Simulation summary

According to PBE, Ti4C3N [R-3m, no. 166] (on the lattice of Zr4C3N) has a density of states N(E) averaged over approximately E_F ± 0.2 eV of 0.252 states/eV per atom.
According to rVV10, WNbS3Se [P3m1] (on the lattice of WVS3Se) has a density of states N(E) averaged over approximately E_F ± 0.2 eV of 0.492 states/eV per atom.
According to WC, a sheet of WTaTe4 has a density of states N(E) averaged over approximately E_F ± 0.2 eV of 0.668 states/eV per atom.
At the revPBE level, W2MoSi6 [C2/m] (+1.5% biaxial strain in the (001) plane, other dimensions held) shows a density of states N(E) averaged over approximately E_F ± 0.2 eV of 0.092 states/eV per atom.
According to PW91, YSc2N3 [P-3m1, no. 164] has a density of states N(E) averaged over approximately E_F ± 0.2 eV of 0.019 states/eV per atom.
At the SCAN level, gamma-CuTi [P4/nmm, no. 129] (at 8 GPa) shows a density of states N(E) averaged over approximately E_F ± 0.2 eV of 0.544 states/eV per atom and a ⟨v_F⟩ of 4.039 10⁵ m/s.
At the r2SCAN level, ZrTaTi2Si4 [Pmm2] shows a density of states N(E) averaged over approximately E_F ± 0.2 eV of 0.503 states/eV per atom.
According to PBE+rVV10L, Ir2GeSi [P21, no. 4] (-1.5% biaxial strain in the (001) plane) (remark: doubtful) has a density of states N(E) averaged over approximately E_F ± 0.2 eV of 0.116 states/eV per atom.
At the PBEsol level, Ti2NBr [P-6m2, no. 187] (+2% biaxial strain in the (0001) plane, other dimensions held) shows a density of states N(E) averaged over approximately E_F ± 0.2 eV of 0.629 states/eV per atom, a ⟨v_F⟩ of 2.923 10⁵ m/s, a strain energy E_s of 12.26 meV atom⁻¹ and a half-trace of the in-plane stress tensor (compression negative) of 7.096 GPa.
According to PBEsol, NiLaPS [P4/nmm, no. 129] has a density of states N(E) averaged over approximately E_F ± 0.2 eV of 0.671 states/eV per atom.
At the LDA level, Sc2CoLi [Fm-3m, no. 225] shows a density of states N(E) averaged over approximately E_F ± 0.2 eV of 0.651 states/eV per atom, a ⟨v_F⟩ of 3.844 10⁵ m/s, a Hill-averaged shear modulus G_H of 30.72 GPa, a modulus of elasticity (Hill average) of 83.22 GPa, an elastic stiffness coefficient c11 of 164.2 GPa and an elastic stiffness coefficient c12 of 60.70 GPa.
At the r2SCAN level, WNb3Mo2C3 [P3m1] shows a density of states N(E) averaged over approximately E_F ± 0.2 eV of 0.353 states/eV per atom.
According to PBEsol, La2Au2SnAs [P-6m2] (-2% biaxial strain in the (0001) plane) has a density of states N(E) averaged over approximately E_F ± 0.2 eV of 0.922 states/eV per atom.
According to LDA+U, Ti2OTeCl2 [Pmm2, no. 25] has a density of states N(E) averaged over approximately E_F ± 0.2 eV of 0.572 states/eV per atom.
At the LDA level, VInP2Br2 [P-6m2, no. 187] (+1% biaxial strain in the (0001) plane) shows a density of states N(E) averaged over approximately E_F ± 0.2 eV of 0.586 states/eV per atom, a strain energy E_s of 1.802 meV atom⁻¹ and a half-trace of the in-plane stress tensor (compression negative) of 1.297 GPa.
At the MS2 level, TiCoNi2Al2 [Amm2] shows a density of states N(E) averaged over approximately E_F ± 0.2 eV of 0.589 states/eV per atom.